Calculated properties

* Ni3AuN (Pm-3m): DFT (r2SCAN) largest atomic moment 0.26 μB, magnetisation 0.18 T, size of the spin polarisation at Fermi level 43 %, lead of parallel spins over the best other order 6 meV per magnetic atom
* Ag8PbMg16CdGa6S32 (P-42m): hybrid DFT (HSE06) volume 23 Å³ per atom
* Ba4PtSe3 (I4/mmm): r2SCAN+rVV10 bulk modulus 41 GPa
* (0001) GeP2S6 surface (R3): r2SCAN+rVV10 semilocal ionisation energy 6.44 eV, semilocal electron affinity 5.27 eV
* Mg31SiTe24S8 (Cmm2): HSEsol theoretical band gap 1.1 eV
* BaCaH4 (P21/m): PBE0 theoretical least direct gap 4.70 eV, density 3.32 g/cm³, energy above competing phases 43 meV/atom
* MgCdTe2 (R32): r2SCAN+rVV10 volume 42 Å³ per atom
* Na2Pd2In (P-3m1), (0001) surface: RPBE (remark: on (0001), C next to Na and Pd, O to In and Na) barrier to splitting gaseous CO2 in RPBE 0.84 eV, barrier to splitting adsorbed CO2 in RPBE 1.62 eV, transition-state energy for splitting CO2 in RPBE 0.84 eV, energy of CO2's fragments side by side in RPBE 0.46 eV
* HgSn7S8 (Pmc21), H interstitial defect (H_i): the study of a defect (r2SCAN+rVV10, against HSE06's band edges) defect's formation energy in mid-gap, under the growth that favours it 0.89 eV
* CoRu (Pmma): DFT (r2SCAN) net magnetic moment 0.0 μB per atom
* Li2UN2 (P-3m1): hybrid DFT (HSE06) theoretical least direct gap 1.97 eV
* orthorhombic yttrium molybdate (Pbcn): hybrid DFT (HSE06) theoretical least direct gap 5.54 eV
* Ga23SbB8N32 (P1): hybrid DFT (HSE06) theoretical band gap with spin-orbit coupling 3.00 eV, density 5.58 g/cm³, energy above competing phases 258 meV/atom
* Li2Au3 (P4/m): DFT (LDA) net magnetic moment 0.0 μB per atom
* CuMgTe2Se2O10 (P-1): r2SCAN+U+rVV10 bulk modulus 46 GPa
* RbHf6N8 (P2/m): DFT (r2SCAN) theoretical band gap 0.0 eV
* (0001) CdSc8In22TcS48 surface (R3): DFT (r2SCAN) surface energy 0.3 J/m²
* Rb2V(PO4)2 (P-1): r2SCAN+U density 3.38 g/cm³, energy above competing phases 35 meV/atom
* Sc3CuZn2N (Imma): DFT (r2SCAN) shear modulus 71 GPa, Young's modulus 176 GPa
* hafnium monosilicide (I41/amd): DFT (r2SCAN) shear modulus 100 GPa, Young's modulus 248 GPa
* (1 2 1) orthorhombic zinc tin nitride surface (Pna21): DFT (r2SCAN) (remark: may be polar) surface energy 1.7 J/m²
* Li13Zn4N7 (R3m): DFT (r2SCAN) shear modulus 53 GPa, Young's modulus 129 GPa
* CsCl-type CoSi (Pm-3m): DFT (r2SCAN) root-mean-square Fermi velocity 5.56 10⁵ m/s, plasma frequency along a 4.88 eV, plasma frequency along b 4.88 eV, plasma frequency along c 4.88 eV
* CsCl-type barium sulphide: DFT (r2SCAN) net magnetic moment 0.0 μB per atom
* Ca2PaN3 (C2/c): DFT (r2SCAN) net magnetic moment 0.0 μB per atom
* BaNbF7 (Pa-3): DFT (r2SCAN) density 4.97 g/cm³, energy above competing phases -133 meV/atom, cohesive energy 5.38 eV/atom
* Cs5Mo4AsO16 (P1): DFT (r2SCAN) net magnetic moment 0.0 μB per atom
* Sc2W7 (I4/mmm): r2SCAN+rVV10 (remark: with spin-orbit coupling) energy above competing phases 84 meV/atom
* (1 1 1) TiFeOs2Al2 surface (Cmmm): DFT (r2SCAN) surface energy 2.4 J/m²
* Pt2SiP2Se (Pca21), (010) surface, slab: large: the study of adsorption in HSE06+D4 (starting from r2SCAN+rVV10's structures) adsorption energy of NH3 by HSE06+D4 -1.44 eV
* Mg2Sc2Ti2O9 (P-3c1): hybrid DFT (HSE06) net magnetic moment 0.0 μB per atom
* K2MgAu9 (P-6m2): DFT (r2SCAN) formation energy -0.3 eV per atom